{"compound": "CuF₆Pd₂", "space_group": "Pbcn, #60", "method": "r2SCAN", "E_form [eV atom⁻¹]": -1.54}